1. CaYS<sub>2</sub> (space group P6<sub>3</sub>/mmc): r²SCAN volume 22 A^3/atom